{"compound": "gas-phase dissociation AlMe3(CO) → AlMe3 + CO", "method": "CCSD(T)//ωB97X-D3(BJ)", "remark": "not checked against measurements", "bond strength (BDE, 0 K) [eV]": 0.28}
{"compound": "Sc_Al + Sc_Al defect pair at the 180° domain wall parallel to (101̄0) in hexagonal wurtzite AlN", "system": "IDB* (zigzag) domain wall, total defect charge q = 0, defect at x, y, z = (0.333, 0.667, 0) and (-0.333, 0.333, -0.5) in the non-polar parent phase cell, one per 93 Å² of wall area, no bowing or kinks during wall motion", "method": "HSE06 on r²SCAN+rVV10 geometries", "remark": "not checked against measurements", "maximum cumulative energy rise as the domain wall passes the defect, easier direction [eV]": 3.229, "highest overall energy barrier for domain-wall motion past the defect in the harder direction [eV]": 3.268, "pristine-wall migration barrier for the same area of wall [eV]": 3.071}
{"compound": "a-InGaZnO (In:Ga:Zn = 1:2:1)", "system": "In atom (with a share of the trapped electrons; neighbours O at 2.12, 2.15, 2.19 and 2.29 Å; nearest metal Ga at 2.53 Å; 1.76 Å from the defect) at an O vacancy holding one H (charge -1; as H on metal; the missing O was bonded to 1 In, 2 Ga and 1 Zn; nearest metals Ga at 1.6 Å, In at 1.8 Å, Ga at 2.1 Å, Zn at 2.6 Å and Zn at 3.6 Å)", "method": "r²SCAN ΔSCF", "remark": "not checked against measurements; a learned potential made the glass; metals trap two of the electrons, and in HSE06 such forms are almost never as stable as charge +1; without the cell's charged background, about 0.2 eV higher per unit of positive charge", "XPS chemical shift ΔE_b of the In 3d level relative to its mean in the defect-free film [eV]": -0.86}
{"compound": "otherwise H-covered Si(110)", "system": "reaction SiH4(g) → SiH3* + H* (dissociative adsorption; SiH3 goes to the Ge atom and H to the Si atom) at two bonded surface atoms (bare Si and bare Ge), 1.25 nm² cell", "method": "r²SCAN+rVV10", "remark": "this method missed its lab check on barriers", "activation barrier relative to the adsorbed state [eV]": 0.41, "E_TS − E(separated reactants) [eV]": 0.05, "activation energy for the back reaction [eV]": 2.11, "ΔE‡_overall, largest rise from any state to a subsequent one [eV]": 0.41}